First-principles data

r²SCAN predicts that V2MoAu (space group P4/nmm) has a DOS within ~0.2 eV of E_F of 0.751 states/eV per atom.